DFT results

compound & case & theory & remark & result \\
\hline
isolated neutral Pd–Pb diatomic system & lowest electronic state found, relative to the separated-atom limit & scalar-relativistic CCSD(T) & not checked against measurements; lacks spin-orbit coupling, which matters here & V(r = 1.2 Å) 134.9 eV; V(r = 1.3 Å) 87.64 eV; V(r = 1.4 Å) 56.33 eV; V(r = 1.5 Å) 35.59 eV; V(r = 1.6 Å) 21.74 eV; V(r = 1.8 Å) 6.664 eV \\
isolated neutral Si–S diatomic system & lowest electronic state found, relative to the separated-atom limit & scalar-relativistic Hartree-Fock & not checked against measurements & V(r = 0.4 Å) 1108.8 eV; V(r = 0.45 Å) 813.3 eV; V(r = 0.5 Å) 599.4 eV; V(r = 0.6 Å) 343.9 eV; V(r = 0.7 Å) 211.9 eV; V(r = 0.8 Å) 138.0 eV \\
isolated neutral N–Ta diatomic system & lowest electronic state found, relative to the separated-atom limit & scalar-relativistic LDA & not checked against measurements & V(r = 0.2 Å) 8076.9 eV; V(r = 0.25 Å) 4918.8 eV; V(r = 0.3 Å) 3196.7 eV; V(r = 0.35 Å) 2144.6 eV; V(r = 0.4 Å) 1475.6 eV; V(r = 0.45 Å) 1043.6 eV \\
isolated neutral Te–Xe diatomic system & lowest electronic state found, relative to the separated-atom limit & scalar-relativistic MP2 & not checked against measurements & V(r = 1.4 Å) 74.77 eV; V(r = 1.5 Å) 52.59 eV; V(r = 1.6 Å) 36.83 eV; V(r = 1.8 Å) 17.68 eV; V(r = 2 Å) 8.236 eV; V(r = 2.2 Å) 3.777 eV \\
an isolated pair of neutral O and F atoms & lowest electronic state found, relative to the separate atoms & scalar-relativistic MP2 & not checked against measurements & V(r = 0.8 Å) 22.95 eV; V(r = 0.9 Å) 9.832 eV; V(r = 1 Å) 3.089 eV; V(r = 1.1 Å) -0.235 eV; V(r = 1.2 Å) -1.720 eV \\
isolated neutral W–Tl diatomic system & lowest electronic state found, relative to the separated-atom limit & scalar-relativistic MP2 & not checked against measurements; lacks spin-orbit coupling, which matters here & V(r = 1.2 Å) 139.5 eV; V(r = 1.3 Å) 92.32 eV; V(r = 1.6 Å) 27.10 eV; V(r = 1.8 Å) 11.39 eV; V(r = 2.2 Å) 0.929 eV; V(r = 2.4 Å) -1.130 eV \\
isolated neutral Ar–Hg diatomic system & lowest electronic state found, relative to the separated-atom limit & scalar-relativistic LDA & not checked against measurements & V(r = 2.2 Å) 1.854 eV; V(r = 2.4 Å) 0.880 eV; V(r = 2.6 Å) 0.381 eV; V(r = 2.8 Å) 0.133 eV; V(r = 3 Å) 0.016 eV; V(r = 3.25 Å) -0.040 eV \\
isolated neutral Se–I diatomic system & lowest electronic state found, relative to the separated-atom limit & scalar-relativistic PBE0 & not checked against measurements & V(r = 1.3 Å) 64.52 eV; V(r = 1.4 Å) 43.00 eV; V(r = 1.5 Å) 28.02 eV; V(r = 1.6 Å) 17.64 eV; V(r = 1.8 Å) 5.680 eV; V(r = 2 Å) 0.354 eV \\
isolated neutral Rb–Sr diatomic system & lowest electronic state found, relative to the separated-atom limit & scalar-relativistic MP2 & not checked against measurements & V(r = 1.4 Å) 52.09 eV; V(r = 1.5 Å) 37.86 eV; V(r = 1.6 Å) 27.83 eV; V(r = 1.8 Å) 15.58 eV; V(r = 2 Å) 8.964 eV; V(r = 2.2 Å) 5.521 eV \\
isolated neutral Sc–Pd diatomic system & lowest electronic state found, relative to the separated-atom limit & scalar-relativistic r²SCAN & not checked against measurements & V(r = 2 Å) -2.987 eV \\
an isolated pair of neutral Li and Ru atoms & lowest electronic state found, relative to the separate atoms & scalar-relativistic MP2 & not checked against measurements & V(r = 0.35 Å) 802.5 eV; V(r = 0.4 Å) 565.1 eV; V(r = 0.45 Å) 405.3 eV; V(r = 0.5 Å) 296.4 eV; V(r = 0.6 Å) 167.5 eV; V(r = 0.7 Å) 99.91 eV \\
isolated neutral Sc–In diatomic system & lowest electronic state found, relative to the separated-atom limit & scalar-relativistic ωB97M-V & not checked against measurements & V(r = 2.2 Å) 1.302 eV; V(r = 2.4 Å) 0.108 eV; V(r = 2.6 Å) -0.412 eV \\